First-principles data

crystal & symmetry & case & method & remark & result \\
\hline
wurtzite GaN with Sc on 33.3% of the cation sites & - & stress-free, one quasi-random Ga32Sc16N48 cell, uniform polarization reversal through the layered hexagonal structure & HSE06 on r2SCAN+rVV10 geometries & - & calculated band gap (at the transition state) 2.87 eV \\
dmbd adsorbed on Ru(10-15) & - & dmbd: 2,3-dimethylbutadiene & detailed balance with unit sticking on r2SCAN+rVV10//rev-vdW-DF2 & the same calculation in rev-vdW-DF2 missed its lab check on binding energies & log10 of the desorption rate constant in s⁻¹ (200 °C) -20.0; log10 of the desorption rate constant in s⁻¹ (300 °C) -13.4; log10 of the desorption rate constant in s⁻¹ (400 °C) -8.8 \\
amorphous In-Ga-Zn oxide (In:Ga:Zn = 1:1:2) & - & Ga atom (bonded to 4 O; 3.43 Å from the defect) at interstitial H (charge -1; as H on metal; nearest metals Zn at 1.7 Å, Ga at 1.7 Å, Zn at 2.9 Å, Zn at 3.0 Å and In at 3.3 Å) & DFT (r2SCAN) & such values missed their lab check; a learned potential made the glass; usually not the lowest form at this charge; includes a lasting rearrangement of the glass & quadrupole coupling C_Q of ⁷¹Ga 13.5 MHz; field-gradient asymmetry η 0.68 \\
c-In$_{2}$O$_{3}$ & - & oxygen-site nitrogen (N$_\text{O}$), charge 0, spin 1/2, about C1 symmetry, nucleus: O with 4 In at 2.15 to 2.25 Å, 2.89 Å from the atom with the most spin & DD-PBE0 on HSE06 geometries & - & isotropic ¹⁷O hyperfine coupling a -6.45 MHz; axial ¹⁷O hyperfine coupling b (A∥ = a + 2b) -6.43 MHz; quadrupole coupling eQVzz/h of ¹⁷O 2.33 MHz; net spin on the atom (in its Voronoi cell) 0.034 electrons \\
gas-phase dissociation AlMe2(NMe3)⁻ → AlMe2⁻ + NMe3 & - & - & ωB97M-V//ωB97X-D3(BJ) & not checked against measurements & dissociation energy at 0 K 0.26 eV \\
Ni(CH3N(CH2)CH2CH(CH3)O) adsorbed on Ni-terminated δ-Ni2Si(100) (axes b < a < c) & - & - & r2SCAN+rVV10//rev-vdW-DF2 & the same calculation in rev-vdW-DF2 missed its lab check & formation energy (against Ni(s), CH4(g), NH3(g), H2O(g) and H2(g)) 4.03 eV \\
gaseous IrH & - & name: iridium monohydride & ωB97M-V//ωB97X-D3(BJ) & - & Ir 6s share of the extra electron's orbital in the relaxed anion 65 %; Ir 5d share of the extra electron's orbital in the relaxed anion 29 %; share of the extra electron's orbital in the relaxed anion that lies outside the free atoms' occupied shells 6 %; root-mean-square radius of the extra electron's orbital in the relaxed anion 2.0 Å \\
self-trapped-hole peroxide center with net charge +2 in amorphous Ga-Zn mixed oxide ([Ga]:[Zn] = 2:1) & - & on atoms within a few Å of an O site at the top of the valence band, originally bonded to Zn at 1.81 Å, Zn at 1.84 Å, Zn at 1.91 Å & DD-PBE0 & a learned potential made the glass; not checked against measurements, and a related check on crystals missed; a single hole may be bound too weakly; one site in one model & effective correlation energy U -0.94 eV \\
c-BP & - & phosphorus-site carbon (C$_\text{P}$), charge -1 & DFT-PBEsol & from a small supercell, whose images affect the defect strongly & on-site force constant of C (in any direction) 20.7 eV/Å² \\
breakdown of Co(CO)$_{2}$(NO) already adsorbed on Al/Co-terminated CoAl(110) into Co(CO)$_{2}$* and NO* & - & - & harmonic transition-state theory on optB88-vdW//rev-vdW-DF2 & the same calculation in rev-vdW-DF2 missed its lab check on barriers & log10 of the forward rate constant in s⁻¹ (200 °C) 3.1; log10 of the forward rate constant in s⁻¹ (300 °C) 4.7; log10 of the forward rate constant in s⁻¹ (400 °C) 5.8; log10 of the backward rate constant in s⁻¹ (300 °C, per site at unit coverages) 4.8 \\
clean Cu(111) compared with amorphous SiO$_{2}$ with an OH density of 4.1 nm⁻² & - & initial uptake of HfCl4 after the inhibitor trimethoxy(propyl)silane (100 Pa; a layer with a one-molecule gap in each cell wherever it stays), precursor at 10 Pa & transition-state theory on r2SCAN+rVV10 (no better than guessing on published processes) & this method missed its lab check on sticking probabilities; first steps on ideal surfaces, not a film's selectivity; one patch of a glass that a learned potential made; the limits are for a further step that takes 1 s or no time; the slab has a lower form; this approach missed its lab check on selectivity & lower limit of log10 of the uptake rate on Cu(111) over that on SiO2 (150 °C) -3.0; lower limit of log10 of the uptake rate on Cu(111) over that on SiO2 (250 °C) -5.5; lower limit of log10 of the uptake rate on Cu(111) over that on SiO2 (350 °C) -7.1; upper limit of log10 of the uptake rate on Cu(111) over that on SiO2 (150 °C) 0.0; upper limit of log10 of the uptake rate on Cu(111) over that on SiO2 (250 °C) 0.0; upper limit of log10 of the uptake rate on Cu(111) over that on SiO2 (350 °C) 0.0 \\
the reaction Si2H6* + Br* → SiH3SiH2* + HBr* on Si-terminated NbSi2(10-12) & - & - & r2SCAN+rVV10//rev-vdW-DF2 & not checked against measurements & reaction energy (each species adsorbed separately) 0.75 eV \\
junction of two Si-terminated CaF2-type CoSi$_{2}$(111) electrodes separated by a layer of Cl with an areal density of 3.3 atoms nm⁻² & - & listed from the bottom up, close-packed rows parallel, the two leads aligned & r2SCAN + Landauer transport & this method missed its lab check on sharp joins of pure metals; an idealized interface; a lower structure may exist & specific resistance 1.22 fΩ m²; mean electron reflection probability 50.3 %; Landauer conductance per area 0.4111 ×10¹⁵ S/m² \\
hydroxylated monoclinic ZrO2(-111), with 4.5 bridging OH per nm² & - & reaction O-H* + Hf(NMe2)4 → O-Hf(NMe2)3* + HNMe2 (Hf(NMe2)4 = tetrakis(dimethylamido)hafnium) at a full inhibitor layer of aniline (bound by aniline + OH* → C6H6N* + H2O; 2.3 per nm²), 1.33 nm² cell, gas at 10 Pa & transition-state theory on HSE06-D3(BJ)//r2SCAN+rVV10 & not checked against measurements; from a constrained structure, not a true saddle; the top may be a constrained point on the way into the layer; with estimated vibrations & log10 of the net rate per site in s⁻¹, ignoring competing reactions (150 °C) 4.0; log10 of the net rate per site in s⁻¹, ignoring competing reactions (250 °C) 3.2; log10 of the net rate per site in s⁻¹, ignoring competing reactions (350 °C) 2.2 \\
CsRu$_{2}$As$_{2}$ & I4/mmm & r2SCAN structure & r2SCAN + SOC & - & product ρλ of resistivity and mean free path (constant mean free path, along a) 16.2 ×10⁻¹⁶ Ω m²; product ρλ of resistivity and mean free path (constant mean free path, along c) 80.8 ×10⁻¹⁶ Ω m²; product ρλ of resistivity and mean free path (constant mean free path, from the conductivity's mean over directions) 22.1 ×10⁻¹⁶ Ω m² \\
Cu2O(100) with 5.6 bridging OH per nm² (a model of copper's native oxide) & - & reaction O-H* + MoCl5 → O-MoCl4* + HCl at a full inhibitor layer of (dimethylamino)trimethylsilane (bound by SiMe3(NMe2) + H* → SiC3H9* + C2H7N; 2.8 per nm²), 1.43 nm² cell, gas at 10 Pa & transition-state theory on r2SCAN+rVV10 & not checked against measurements; an unconfirmed saddle; its electronic state is in doubt; the adsorbed precursor is ionized, so this holds only at about one per cell; with estimated vibrations & log10 of the net rate per site in s⁻¹, ignoring competing reactions (250 °C) -9.7; log10 of the net rate per site in s⁻¹, ignoring competing reactions (400 °C) -7.6; log10 of the net rate per site in s⁻¹, ignoring competing reactions (550 °C) -6.1 \\
gaseous GeCl4(SMe2) & - & - & PBE0-D3(BJ) & - & shortest Ge-Cl distance (centre to ligand) 2.113 Å; longest Ge-Cl distance (centre to ligand) 2.123 Å; Ge-S distance (centre to ligand) 3.645 Å; intrinsic atomic orbital charge on the central Ge 1.03 e; Bader charge on the central Ge 1.99 e \\
layered hexagonal (held flat) GaN with B on 4.17% of the cation sites & - & clamped to the wurtzite phase's (0001) plane at +3% biaxial strain, one quasi-random Ga46B2N48 cell & HSE06 on r2SCAN+rVV10 geometries & not checked against measurements & energy relative to the wurtzite film 423.4 meV per formula unit \\
the gas-phase reaction Co(CO)2(NO)(N2) → Co(CO)2(NO) + N2 & - & - & a collision-limit estimate on ωB97M-V//PBE0-D3(BJ) & not checked against measurements; the functionals disagree widely; spin-contaminated & log10 of an upper bound on the high-pressure rate constant in s⁻¹ (200 °C) 12.8 \\
Hf- and O-deficient SrHfO$_{3}$ perovskite (1 V_Hf and 2 V_O in 8 formula units) & - & lowest arrangement found, stress-free, space group P1, pseudocubic axes a ≤ b ≤ c & r2SCAN+rVV10 & not checked against measurements; includes local shifts around the defects & mean polar displacement of Hf along a 0.067 Å; mean polar displacement of Hf along b 0.045 Å; mean polar displacement of Hf along c 0.015 Å; ionic polarization from formal charges 16.7 μC/cm² \\
non-crystalline In–Ga–Zn oxide with [In]:[Ga]:[Zn] = 1:3:2 & - & O atom (bonded to 1 In, 1 Ga and 1 Zn at 1.80 to 2.11 Å), defect-free, quenched sample 4 & DFT (r2SCAN) & such values missed their lab check; a learned potential made the glass & quadrupole coupling C_Q of ¹⁷O 5.10 MHz; field-gradient asymmetry η 0.30 \\
amorphous SiO$_{2}$ with 4.1 OH groups/nm² & - & C atom (in a molecule with no bond to the surface; bonded to 3 H and N; one of 3 alike) of intact adsorbed NMe3, coverage 0.69 per nm² & HSE06 ΔSCF on r2SCAN+rVV10 geometries & its lab check passed, but had no case like this; one small patch, and a learned potential made the glass; the surface is metastable, as it has a lower form; at best metastable, as a reacted form is lower & core-level C 1s binding energy (from the vacuum level of the adsorbate-free surface, calibrated to one measured line) 291.87 eV \\
bare Ge(100) p(2×2) surface with tilted dimers & - & Cl atom (bonded to Mo) of intact adsorbed MoO2Cl2, coverage 0.78 per nm² & r2SCAN ΔSCF on r2SCAN+rVV10 geometries & its lab check passed, but had no case like this; less sure, as electrons probably drifted into a level that the hole pulls down & core-level Cl 2p3/2 binding energy (from the vacuum level of the adsorbate-free surface, calibrated to one measured line) 203.29 eV \\
clean Si(001)-(2×1) surface & - & band of the Si-H stretch of SiH bonded to three Si (one mode per cell) at the reacting site after the step GeH4(g) → GeH3* + H* (at neighbouring atoms of two dimers in one row (bare Si and bare Ge)), 2.4 nm² cell & DFT-PBEsol & not checked against measurements; the product may have lower forms & infrared intensity (per cell, field normal to the surface) 14 km/mol \\